With rev-vdW-DF2, we obtain for an ordered monolayer of the carboxylic acid C12H22O2 (R-COOH → RCOO* + ½ H2, R = undec-10-enyl) on clean Al(111) (3.63 × 10¹⁴ molecules/cm², 1 per cell) a gauche defect count of the molecular tails of 0 per cell, an average number of bonds formed with the substrate of 2 per molecule and an average adsorbate–substrate bond length d(O–Al) of 1.92 Å. Calculations on a free-standing (111) slab, 0.76 nm thick, of CoSi in P213, #198 (12 atomic layers, inequivalent faces, top face Co-terminated and cut 0.71 Å above the next Si layer, ordered F overlayer of 3 atoms/nm² on the top face, T = 300 K, transport along [10-1], projected onto atomic spheres) with r2SCAN meta-GGA (remark: magnetic here, unlike the bulk, perhaps spuriously; functionals differ widely on its moments) yield a ballistic conductance fraction on the F adatoms of 0.4 %, a fraction of the ballistic conductance carried by layer 1 from the top (Co) of 12.7 %, a fraction of the ballistic conductance carried by layer 2 from the top (Si) of 4.0 %, a fraction of the ballistic conductance carried by layer 3 from the top (Co) of 19.0 %, a fraction of the ballistic conductance carried by layer 4 from the top (Si) of 1.2 % and a fraction of the ballistic conductance carried by layer 5 from the top (Co) of 5.6 %. Calculations on bismuth replacing cadmium (Bi_Cd) in wurtzite CdS with r2SCAN+rVV10 yield a number of singly occupied orbitals in the +1 charge state of 0.0 and a number of singly occupied orbitals in the 0 charge state of 1. With binary-encounter-Bethe (BEB) theory on G0W0 levels//ωB97X-D3(BJ), we obtain for gaseous InCl2(dmp) (name: dichloro(3-dimethylaminopropyl)indium) (remark: not checked against measurements) an electron ionization (EI) cross-section peak energy of 73 eV. Calculations on layered hexagonal Al0.67Sc0.33N alloyed with Y (16.7% of the cation sublattice), flat layers imposed (pinned to the wurtzite polymorph's (0001) surface mesh, biaxial in-plane strain of +2%, cation disorder from a single Al24Sc16Y8N48 SQS) with HSE06 on r2SCAN+rVV10 geometries (remark: not checked against measurements) yield an energy referenced to the wurtzite film of 93.4 meV per formula unit. Calculations on Cr on Ti's site in Ti2AlC in P63/mmc with r2SCAN meta-GGA (remark: not checked against measurements) yield a heat of solution of chromium (references: bulk Cr and bulk Ti) of 1.53 eV. Calculations on strontium replacing zinc (Sr_Zn) in GaInZnO4 in R3m, #160 (ordered model, charge q = 0, n_def = 1×10²⁰ cm⁻³) with r2SCAN + T-matrix and Boltzmann transport (remark: this method missed its lab check; the real, disordered material conducts heat much less well) yield an average mass-only phonon-defect scattering rate at 0.5 THz of 0.00063 ns⁻¹, an average mass-only phonon-defect scattering rate at 1 THz of 0.012 ns⁻¹, an average mass-only phonon-defect scattering rate at 1.5 THz of 0.077 ns⁻¹, an average mass-only phonon-defect scattering rate at 2 THz of 0.36 ns⁻¹, an average mass-only phonon-defect scattering rate at 3 THz of 4.9 ns⁻¹ and an average mass-only phonon-defect scattering rate at 4 THz of 13 ns⁻¹. With TASK, we obtain for a-HfO2/a-Al2O3 interface with a nearby oxygen vacancy (at a depth of 1.9 Å in amorphous HfO2 from interface 1) (remark: one site in one model; the defect moves or rebonds away from this site; a lower structure may be missing; the same calculation in HSE06 missed its lab check) an E(+2/-2) − EV, with EV of amorphous HfO2 of 4.25 eV. With TASK, we obtain for interstitial O near the interface of SiO2 on Si(001) (0.4 Å into the Si from interface 1, bonded to 2 Si at charge +2, bonded to 2 Si at charge -2) (remark: one site in one model; one charge is only metastable; includes a wider rearrangement of the stack; its rebonding leaves an atom further out short of a bond; the same calculation in HSE06 missed its lab check) an ε(-1/-2) − E_VBM, Si of 1.17 eV. Calculations on the reaction CH3* → CH3(g) (desorption of a radical) at a surface As atom on β2 phase of the otherwise clean InAs(001)-(2×4) surface (a neighbouring As bears nothing, the dimer is a top one, 2.96 nm² cell) with r2SCAN+rVV10 yield a d_As-C of the breaking bond, before rupture of 1.97 Å. Calculations on niobium replacing tantalum (Nb_Ta) in Ta4N5 in I4/m, #87 with r2SCAN meta-GGA yield a Bader charge on Nb of 1.85 e, a local magnetic moment on Nb of 0 Bohr magnetons, a relaxation volume of 0.6 Å³ and a closest Nb-N contact of 2.10 Å. With r2SCAN+rVV10, we obtain for an α-In2Se3-type monolayer of Al2S2Se (S-Al-S-Al-Se from the bottom) (the polar form is the one with its fourfold metal below, uniform polarization reversal at fixed lattice, starting with the fourfold metal below and sixfold above, s is the path length over all atoms) (remark: not checked against measurements) a ΔE(s = 0.33 Å) of 12.4 meV per 5-atom cell, a ΔE(s = 0.66 Å) of 42.0 meV per 5-atom cell, a ΔE(s = 1 Å) of 80.8 meV per 5-atom cell, a ΔE(s = 1.34 Å) of 121.0 meV per 5-atom cell, a ΔE(s = 1.67 Å) of 156.3 meV per 5-atom cell and a ΔE(s = 2.02 Å) of 189.0 meV per 5-atom cell.